With HSE, we obtain for a neutral vacant oxygen site in InY₃O₆ (#148) (μ_O at the O-rich limit) a formation energy of 5.39 eV.
With r²SCAN, we obtain for a neutral vacant gadolinium site in Y₁₃Gd₃O₂₄ (#1) (μ_Gd at the Gd-rich limit) a formation energy of 13.41 eV.